When Ti on Al's site near the interface of amorphous Al2O3 on amorphous InGaZnO4 (0.5 Å into the amorphous Al2O3 from interface 2, at a site bonded to 4 O) is calculated with HSE06 (remark: one site in one model; shallow levels aren't counted), the lowest-formation-energy charge state across the whole amorphous InGaZnO$_{4}$ band gap is 1 e.